amorphous TaAlHfOx (Ta:Al:Hf = 65:27:8) / r²SCAN+rVV10 (remark: a learned potential made the glass; this method failed its lab check; its conductivities tend to be low) / Allen–Feldman thermal conductivity κAF at 300 K: 0.681 W/(m·K) / 300 K thermal diffusivity: 0.307 mm²/s